r²SCAN gives a Ga atom (bonded to 4 O; 3.24 Å from the defect) at interstitial H (charge +1; as a hydroxyl; nearest metals In at 2.3 Å, Ga at 2.4 Å, In at 2.5 Å, Ga at 2.6 Å and Ga at 2.9 Å) in glassy InGaZnO4 (remark: such values missed their lab check; a learned potential made the glass) a quadrupole coupling C_Q of ⁷¹Ga of 15.7 MHz and a field-gradient asymmetry η of 0.38.